Simulation summary

r2SCAN+rVV10 gives the band of the Si-O stretch of OH bonded to Si (mixed with the motion of the slab's own bonds; 2 modes per cell) at the reacting site before the step Hf-O-H* + SiCl4 → Hf-O-SiCl3* + HCl (earlier: HfCl4 binds at O-H and loses Cl as HCl, then H2O replaces the grafted group's Cl with OH, releasing HCl (three times)) on α-cristobalite SiO2(101) surface with 4.9 single silanol groups per nm² (1.6 nm² cell) (remark: such values missed their lab check in r2SCAN+rVV10) a harmonic wavenumber of the band's lowest mode of 934 cm-1 and a harmonic wavenumber of the band's highest mode of 960 cm-1.